DFT results

compound  space group  theory  result
AgLiH2O2  Pm, no. 6  PBEsol  minimum first-shell distance around Li 1.873 Å; distance from Li to its farthest first-shell neighbor 1.894 Å
LaNi2Ge2  I4/mmm, no. 139  WC  DOS near EF (about ±0.2 eV) 0.787 states/eV per atom